In dangling bond with two As and one O back bonds near the interface between Al2O3 and In-terminated InAs(001), 0.7 Å into the InAs from interface 2, the lower cation-terminated (001) face of InAs against Al2O3, total charge +1, reaction: In-H → bare In + H in a nearby bond by r2SCAN (remark: one path at one site in one model; may include a change elsewhere in the stack; not checked against measurements) -> energy of the transition state relative to the neutral passivated site alone and a hole at the valence edge of InAs 0.77 eV, energy of the final state relative to the neutral passivated site alone and a hole at the valence edge of InAs -0.27 eV